When SrLaCu (Pmma) is calculated with r2SCAN, the electron occupation of the 5d subshell per lanthanum atom is 2.5, the normalized first moment of the occupied La 5d projected density of states about EF is -1.52 eV, the electron occupation of the 4f subshell per lanthanum atom is 0.1, the normalized first moment of the occupied La 4f projected density of states about EF is -1.51 eV, the electron occupation of the 3d subshell per copper atom is 9.7 and the normalized first moment of the occupied Cu 3d projected density of states about EF is -3.27 eV.

We ran r2SCAN on LaY3Co (Pm-3m) and found that its Vzz(La) is 0.00 ×10²¹ V/m², its Vzz(Y) is -11.3 ×10²¹ V/m², its yttrium electric field gradient (EFG) asymmetry parameter is 0.00 and its Vzz(Co) is 0.00 ×10²¹ V/m².

We ran r2SCAN+rVV10 on K₂Pa₂USe₆ (C2/m) and found that its magnetization is 0.20 T and its spin polarisation P(EF) is 100 %.

When ScIrCuSn (F-43m) is calculated with r2SCAN, the lightness in the CIE L*a*b* color space is 72, the a* value is 4, the b* value is -1 and the C* value in CIELAB color space is 4.

When Ca₃AgBi₂ (Pnma) is calculated with r2SCAN+rVV10, the net magnetization is 0.00 μB per atom.

When BiInTaO₆ (P4₂nm) is calculated with r2SCAN, the bulk resistivity times mean free path along the axis where the product is largest is 290 ×10⁻¹⁶ Ω m².

When LaPd₂GaSi (P4/nmm) is calculated with r2SCAN, the shear modulus is 34.8 GPa, the Young's modulus (Y) is 95.3 GPa, the Poisson ratio is 0.37, the ρ_calc is 7.89 g/cm³, the inverse volume compressibility is 119 GPa and the Ranganathan–Ostoja-Starzewski anisotropy index is 1.3.

When Fr2SnSeS2 (C2/m) is calculated with r2SCAN+rVV10, the cell volume per atom is 38.3 Å³/atom.